First-principles data

## trigonal ZnCdMgS3 (P3m1), -3.6% biaxial strain in the (0001) plane
PBEsol on HSE06 bands with spin–orbit coupling results
electron mobility at 300 K (mean over directions): 317.6 cm²/(V s)
electron mobility at 300 K (in the strained plane, on average): 293.5 cm²/(V s)
electron mobility at 300 K (normal to the strained plane): 365.8 cm²/(V s)
hole mobility at 300 K (mean over directions): 16.33 cm²/(V s)
hole mobility at 300 K (in the strained plane, on average): 24.05 cm²/(V s)
hole mobility at 300 K (normal to the strained plane): 0.886 cm²/(V s)